First-principles data

Formula  Space group  Theory  Remark  me* [m_e]
ordered Sc₀.₃₇₅Ga₀.₆₂₅N  No. 119  LDA  -  0.27
HfSSe₃Zr  No. 8  SCAN  doubtful  0.53